At the evGW0@PBEsol level, CdSiP2 chalcopyrite shows a calculated smallest direct gap of 1.894 eV. As measured, it has a smallest direct gap of 2.71 eV (300 K, reflectance spectra).